DFT results

With r2SCAN, of the electrons alone, at long wavelengths, we obtain for NaY2AgSe4 (#10) a birefringence of 0.166 and a refractive index of 2.564.